Calculated properties

wolfram (W) [Pm-3n], under biaxial strain of +1.2% in the (110) plane by HSE -> calculated Eg 0.00 eV; vs measured: unstrained W (β, Pm-3n): band gap = 0 eV (a metal, no gap)
strontium hexafluorozirconate (SrZrF6) [Fm-3m] by HSE -> calculated Eg 9.34 eV